Simulation summary

HSE06-D3//r2SCAN+rVV10 gives SiMe4 adsorbed on 4H-SiC(0001), with one OH on each top Si atom (molecular adsorbate, areal density 1.02 nm⁻²) (remark: not checked against measurements; an idealized termination) an E_ad (negative values indicate attraction to the surface) of -0.40 eV.

r2SCAN ΔSCF gives a Sb–N defect pair (Sb_Si–N_i) in Si (charge 0, atom: N with 3 Si at 1.71 to 1.79 Å, part of the defect) (remark: such values missed their lab check; one k-point can split like atoms by about 0.3 eV) a N 1s core-level shift with respect to N_Si in the -1 charge state of -0.56 eV, an initial-state N 1s binding-energy shift with respect to the N_Si defect with charge -1 of -0.78 eV and a final-state contribution to the N 1s core-level shift relative to N on the Si site in charge state -1 of 0.22 eV.

LAK on r2SCAN geometries gives an O atom (bonded to 1 In and 3 Zn at 2.00 to 2.08 Å) in amorphous InZnO_x (In/Zn = 1/5) (sample 2, generated by quenching, no defect introduced) (remark: such values missed their lab check; a learned potential made the glass) a ¹⁷O quadrupolar coupling constant C_Q of 1.61 MHz.

LAK on r2SCAN geometries gives an In atom (bonded to 6 O; to 5 O without the defect; 3.78 Å from the defect) at interstitial H (charge -1; as H on metal; nearest metals Ga at 1.7 Å, Zn at 1.8 Å, Zn at 2.1 Å, Zn at 3.3 Å and Ga at 3.7 Å) in InGaZnO4 (amorphous, low density, 5.53 g/cm³) (remark: such values missed their lab check, which had only other elements; a learned potential made the glass; usually not the lowest form at this charge; includes a lasting rearrangement of the glass) a QCC C_Q for In-115 of 333 MHz.

HSE06-D3(BJ)//r2SCAN+rVV10 gives GeH4 adsorbed on amorphous HfO2 film surface with an areal OH density of 6.7/nm² (supercell area of 1.19 nm²) (remark: not checked against measurements; one patch of a glass that a learned potential made) a molecular adsorption energy (negative if bound) of -0.52 eV.

RPBE//rev-vdW-DF2 gives the reaction CCHCHC(C)O* → CCHCHCO* + C* on Ir(211) (remark: the barrier may be far too high, as the path may not begin at the reactant's lowest pose) a forward barrier E_a,fwd, referenced to the adsorbed reactant of 0.95 eV.

TASK gives a Ge dangling bond (backed by two Ge and one O) near the interface of Al2O3 on Ge(001) (0.8 Å into the Ge from interface 1, the upper (001) face of Ge against Al2O3) (remark: one site in one model; one charge is only metastable; the same calculation in HSE06 failed its lab check on Si and SiC) an E(+1/0) − E_V, with E_V of Ge of -0.64 eV and an E(0/-1) − E_V, with E_V of Ge of -0.12 eV.

HSE06 gives a Cu atom occupying an Al lattice site (CuAl) in sapphire (Al2O3) (most favourable atomic arrangement for each defect charge) (remark: the supercell may bias an open shell's anisotropy; not checked against measurements) a (-1/-2) charge transition level above the VBM at -1.5% hydrostatic volume change of 5.230 eV, a (-1/-2) charge transition level above the VBM at +1.5% hydrostatic volume change of 5.024 eV, an ε(-1/-2) − E_VBM at -2% biaxial (001) strain of 5.320 eV, an ε(-1/-2) − E_VBM at +2% biaxial (001) strain of 4.717 eV, a (-1/-2) charge transition level above the VBM at -1% strain under uniaxial stress along [100], most favorable defect orientation of 5.182 eV and a (-1/-2) charge transition level above the VBM at +1% strain under uniaxial stress along [100], most favorable defect orientation of 5.077 eV.

r2SCAN+rVV10 gives Si0.5Ge0.5(100), with OH on each dimer's Si and H on its Ge, on alternate sides of the row, after replacing 0.8 OH per nm² by F (cell area 1.23 nm²) (remark: one random arrangement of the alloy) a no. of broken back bonds (whole cell) of 0.0.

HSE06 (relaxed in HSE06) predicts that substitutional N on the O site in amorphous In-Ga-O (In:Ga = 3:1) (on a threefold-coordinated O site with In neighbors at 2.14, 2.19 and 2.28 Å in the pristine host) (remark: a learned potential made the glass; not checked against measurements, and a related check on crystals missed; the RPA puts such levels lower in energy; one site in one model) has a (+/-) CTL below the CBM of 0.29 eV.

LAK on r2SCAN geometries gives an O atom (bonded to 3 In; 3.26 Å from the defect) at an O vacancy (charge 0; the missing O was bonded to 2 In, 1 Ga and 1 Zn; nearest metals In at 1.5 Å, In at 1.7 Å, Ga at 2.3 Å, Zn at 2.9 Å and Ga at 3.4 Å) in amorphous oxide with a metal composition of In:Ga:Zn = 3:1:2 (remark: such values missed their lab check; a learned potential made the glass; includes a lasting rearrangement of the glass) a ¹⁷O quadrupolar coupling constant C_Q of 3.81 MHz.

PBEsol at r2SCAN's lattice gives a B–B defect pair (BSi–BSi) in low quartz (SiO2) (charge -1, C1 symmetry, local vibrational mode: the 2nd highest of 3, shared by the defect's B and B, in a phonon gap) (remark: its lab check passed, but had no case like this; may lie within the host's longitudinal optical band) a harmonic frequency ω of 875 cm^-1.

HSE06 gives interstitial Mn (Mn_i) in diamond (C) (remark: a lower state may be missing; this method missed its lab check) a highest stable charge state of 1 e.

PBE0-D3(BJ)//ωB97X-D3(BJ) gives gaseous Mo(C6H6)(CO)2 (name: (benzene)dicarbonylmolybdenum) (remark: not checked against measurements) a VIE of 7.06 eV, an ionization energy (adiabatic) of 6.86 eV, a vertical electron affinity of 0.99 eV, an EA_ad of 1.23 eV and a negative-ion vertical detachment energy of 1.43 eV.

ωB97X-D3(BJ) predicts that gaseous ZrCp2Me (name: bis(cyclopentadienyl)(methyl)zirconium) has a center-to-ligand d_min(Zr–C) of 2.278 Å, a maximum Zr–C distance (central atom to ligand) of 2.518 Å, a θ(C-Zr-Cp) of 111 ° and a Cp(centroid)–Zr–Cp(centroid) angle of 138 °.

r2SCAN+rVV10 gives one CO molecule on free-standing monolayer h-BN with a ten-atom hole (two fused rings) whose 8 rim atoms each carry one H (the relaxed defect's two sides differ, and one is called the upper, in its physisorption well on the upper side) a height of its centre of mass above the sheet's mid-plane of 2.34 Å, a lateral distance of the center of mass from the defect center of 0.57 Å, an angle between the line from the molecule's O to its C and the normal that points away from the sheet of 158 degrees, a Bader charge of the molecule of -0.01 e, a shortest contact distance d_min from C in the molecule to H in the sheet of 2.68 Å and a shortest contact distance d_min from C in the molecule to N in the sheet of 3.30 Å.

RPBE ΔSCF on r2SCAN+rVV10 geometries predicts that a C atom (bonded to 3 F and C; one of 2 alike) of intact adsorbed hexafluoroacetylacetone (enol) on clean RuAl(110) surface (at a coverage of 1.00/nm²) (remark: its lab check passed, but had no case like this) has a C 1s core-electron binding energy (CEBE) from E_F on a scale anchored to one measured line of 291.29 eV.

r2SCAN predicts that a Zn atom (bonded to 4 O; 2.78 Å from the defect) (the lower in shift of 2 such) at interstitial H (charge +1; as a hydroxyl; nearest metals Zn at 2.5 Å, In at 2.5 Å, Zn at 2.8 Å, In at 2.8 Å and Zn at 2.8 Å) in amorphous oxide with a metal composition of In:Ga:Zn = 1:3:6 (remark: not checked against measurements; a learned potential made the glass; without the cell's charged background, about 0.2 eV higher per unit of positive charge; with the core hole its sign may differ) has an initial-state ΔBE(Zn 1s) vs. the Zn mean in the defect-free film of -0.11 eV and a Zn 1s binding energy shift in the initial-state approximation, relative to the same atom without the defect of 0.03 eV.

PBE0-D3(BJ)//ωB97X-D3(BJ) gives gas-phase B(SH)⁺ production via e⁻ + B(SH)2 → B(SH)⁺ + SH + 2e⁻ (remark: not checked against measurements) a thermochemical threshold at 0 K of 12.68 eV.

transition-state theory on r2SCAN+rVV10 gives tricarbonyl(trimethylenemethane)ruthenium adsorbed on a full inhibitor layer of (dimethylamino)trimethylsilane (bound by SiMe3(NMe2) + H* → SiC3H9* + C2H7N; 2.0 per nm²), less one molecule per cell, on β-Si3N4(0001) surface with OH and NH densities of 6.0 and 6.0 nm⁻², respectively (supercell area of 1.50 nm²) (remark: not checked against measurements; the slab has a lower form; with estimated vibrations) an Arrhenius E_a for molecular desorption at 250 °C of 0.59 eV, a log10(ν_des / s⁻¹) for desorption of the intact molecule at 250 °C of 17.6, a base-10 logarithm of the rate constant for desorption of the intact molecule in s⁻¹ at 150 °C of 10.5, a base-10 logarithm of the rate constant for desorption of the intact molecule in s⁻¹ at 250 °C of 11.9 and a base-10 logarithm of the rate constant for desorption of the intact molecule in s⁻¹ at 350 °C of 12.8.

r2SCAN predicts that oxygen vacancy near the a-Al2O3/a-InGaZnO4 interface (3.8 Å into the amorphous InGaZnO4 from interface 1, site bonded to 3 Ga, E_F at the VBM of amorphous InGaZnO4, vs. O2 molecules) (remark: one site in one model; a nearby site is lower; a lower state of another sort isn't counted; not converged with the cell's size; a lower structure may be missing; not checked against measurements) has a formation energy (q = +2) of 0.47 eV.

RPBE//rev-vdW-DF2 predicts that Ti(NH3)Cl* → Ti(NH3)* + Cl* on N/Ti-terminated TiN(100) (remark: the top lies below the separated reactants or products) has a forward barrier E_a,fwd, referenced to the adsorbed reactant of 0.85 eV.

HSE06 on r2SCAN geometries gives an O atom (bonded to 3 In and 1 Zn; 2.42 Å from the defect) at interstitial H (charge +1; as a hydroxyl; nearest metals Zn at 2.4 Å, Zn at 2.6 Å, In at 2.7 Å, In at 2.7 Å and In at 2.8 Å) in amorphous oxide with a metal composition of In:Ga:Zn = 2:2:1 (remark: such values missed their lab check; a learned potential made the glass) a ¹⁷O quadrupolar coupling constant C_Q of 2.58 MHz.

r2SCAN + spin-orbit coupling + Boltzmann transport with a constant relaxation time predicts that Nb2Se3 (P21/m, #11) (r2SCAN-optimized geometry with lattice parameters b < a < c) (remark: the same calculation in r2SCAN missed its lab check on Hall coefficients for a constant mean free path; a component's sign depends on the scattering that is assumed; so anisotropic that a polycrystal's value can lie far from the mean) has a low-field ordinary Hall constant at 295 K, averaged over field directions (positive if hole-like) of 6.76 ×10⁻¹⁰ m³/C.